Computed values

When an O atom (bonded to 2 In, 1 Ga and 1 Zn; 2.30 Å from the defect) at interstitial H (charge -1; as a hydroxyl; nearest metals Ga at 2.3 Å, In at 2.6 Å, In at 2.8 Å, In at 2.8 Å and Ga at 3.0 Å) in amorphous InGaZnO_x (In/Ga/Zn molar ratio 3/1/2) is calculated with HSE06 on r2SCAN geometries (remark: such values missed their lab check; a learned potential made the glass; it may ionize in a larger cell; metals trap two of the electrons, and in HSE06 such forms are almost never as stable as charge +1), the oxygen-17 quadrupolar coupling C_Q is 2.63 MHz. When an extra Rh atom in amorphous GeO2 (charge +3, Fermi level at mid-gap, mean over cells' lowest sites) is calculated with DD-PBE0 on r2SCAN geometries (remark: not checked against measurements; a learned potential made the glass), the incorporation energy relative to an isolated Rh atom is -1.41 eV. When Au on Si's site at the perfect 60° dislocation in cubic Si (Fd-3m, #227) (Burgers vector 1/2⟨110⟩, line along ⟨110⟩, glide plane (111), core structure: glide set, with a 5/7 ring and its core atoms paired along the line, one defect per 15.4 Å of line) is calculated with DFT (r2SCAN) (remark: this method missed its lab check; the clean dislocation would itself be charged), the Eb to the dislocation (q = 0, Eb > 0 attractive) is 1.59 eV. We ran r2SCAN+rVV10 on the band of the twist of CH2 bonded to two C (mixed with the bend of CH bonded to two C and Ir; the lower in wavenumber of 2 such; one mode per cell) at the reacting site after the step O-H* + Ir(MeCp)(chd) → O-Ir(chd)* + MeCpH (chd = 1,3-cyclohexadiene) on α-cristobalite SiO2(101) with 4.9 single silanols per nm² (1.6 nm² cell) (remark: the product may have lower forms) and found that its proportion of the band due to the named motion is 76 %. When the etch reaction NiF2(s) + HBr(g) → NiFBr(g) + HF(g) of periodic bulk crystal of NiF2 (P42/mnm) is calculated with ωB97M-V//r2SCAN+rVV10 (remark: only r2SCAN+rVV10 has a lab check's verdict), the total reaction energy per atom removed is 2.82 eV. When AlAs (F-43m) at 6.25% Cd occupancy of the Al site (1.4×10²¹ Cd atoms per cm³) (periodic array of neutral dopants, at the undoped r2SCAN lattice, no spin-orbit coupling) is calculated with TASK on r2SCAN geometries (remark: not checked against measurements), the number of valence-band holes per acceptor is 1. When the complex formed by a Li-on-Zn substitution and a Cu-on-Zn substitution in ZnO (charge 0, spin 1, about Cs symmetry, nucleus: O with 1 Cu at 1.92 Å and 3 Zn at 1.98 to 2.00 Å, 1.92 Å from the atom with the most spin) is calculated with r2SCAN on HSE06 geometries, the ¹⁷O NQCC is 1.29 MHz and the Voronoi atomic spin population ρ is 0.105 electrons. When a Ga atom (bonded to 4 O at 1.82 to 1.89 Å) (the higher in coupling of 2 such) in amorphous gallium zinc oxide with an atomic Ga:Zn ratio of 1:2 (defect-free, quenched sample 7) is calculated with LAK on r2SCAN geometries (remark: such values missed their lab check; a learned potential made the glass), the ⁷¹Ga quadrupole coupling constant (C_Q) is 19.7 MHz.